DFT results

Within DFT-r2SCAN, WNi₁₃Pd₂Al₄ [P4/m] is found to have an atomic volume of 11.6 Å³/atom.

Within r2SCAN+rVV10, Ca₃EuSe₂S₂ [I4/mmm] is found to have an atomic volume of 25.0 Å³/atom.

Ba₂CoSbO₆ [C2/m] was studied in r2SCAN+U, where its atomic volume equals 13.8 Å³/atom.

Y₃HfN₄ [R3̄m] was studied in DFT-r2SCAN, where its atomic volume equals 13.7 Å³/atom.

Within r2SCAN+rVV10, ordered GeTe₀.₅Se₀.₅ [R3m] is found to have an atomic volume of 25.0 Å³/atom.

Within r2SCAN+rVV10, Bi₂GaTiVO₉ [Cm] is found to have an atomic volume of 12.2 Å³/atom.

Within DFT-r2SCAN, Mg₂Rh₂Al [I4/mmm] is found to have an atomic volume of 15.4 Å³/atom.

Within r2SCAN+rVV10, Cu₂SiS₃ [Cmc2₁] is found to have an atomic volume of 17.2 Å³/atom.